First-principles data

Within r²SCAN, Al2Ga3Ca3 (space group Cmcm, #63) is found to have a crystal density of 3.51 g/cm³, a decomposition energy (negative if stable) of -10 meV atom⁻¹, a cohesive energy per atom of 3.25 eV atom⁻¹ and a density of states at the Fermi level of 0.27 per eV per atom.
Measurements on TiNi (phase not stated) find a density of 6450 kg/m³. TiNi (space group P4/mmm) (no spin) was studied in r²SCAN, where its crystal density equals 6.62 g/cm³, its cohesive energy per atom equals 5.01 eV atom⁻¹ and its density of states at the Fermi level equals 1.064 per eV per atom.
GaGe6Te8 (space group R-3, #148) was studied in r²SCAN+rVV10, where its crystal density equals 5.72 g/cm³, its decomposition energy (negative if stable) equals 123 meV atom⁻¹, its cohesive energy per atom equals 3.16 eV atom⁻¹ and its density of states at the Fermi level equals 0.50 per eV per atom.
SnCaBr4 (space group C2/m, #12) was studied in rev-vdW-DF2, where its crystal density equals 3.99 g/cm³ and its decomposition energy (negative if stable) equals 10 meV atom⁻¹.
Experimentally, HgGa2Te4 (I-4) has a density of 6.42 g/cm³ (direct experimental density, not x-ray). defect chalcopyrite mercury gallium telluride was studied in r²SCAN, where its crystal density equals 6.17 g/cm³, its decomposition energy (negative if stable) equals -20 meV atom⁻¹ and its cohesive energy per atom equals 2.55 eV atom⁻¹.
Pd4Ge (space group P-1) was studied in r²SCAN, where its crystal density equals 11.06 g/cm³, its decomposition energy (negative if stable) equals 25 meV atom⁻¹, its cohesive energy per atom equals 4.39 eV atom⁻¹ and its density of states at the Fermi level equals 0.48 per eV per atom.
Zr3PtC (space group Cmcm) was studied in r²SCAN, where its crystal density equals 9.02 g/cm³, its decomposition energy (negative if stable) equals -16 meV atom⁻¹, its cohesive energy per atom equals 7.02 eV atom⁻¹ and its density of states at the Fermi level equals 0.52 per eV per atom.
Within r²SCAN, Au5AgGe (space group P4/mmm, #123) is found to have a crystal density of 15.16 g/cm³, a decomposition energy (negative if stable) of 55 meV atom⁻¹, a cohesive energy per atom of 3.39 eV atom⁻¹ and a density of states at the Fermi level of 0.28 per eV per atom.